Computed values

Li2CuSn (space group F-43m) by r2SCAN meta-GGA -> formation energy -0.33 eV/atom
Sc4Hf3O12 (space group #2) by r2SCAN meta-GGA -> mean atomic volume 11.6 Å³/atom
ScTaB4 (space group Pbam) by r2SCAN meta-GGA -> incompressibility 225 GPa
MgNiO3 (space group #148) by r2SCAN+U+rVV10, without spin-orbit coupling, averaged at 300 K, over all directions -> mean hole effective mass mh* 4.82 m_0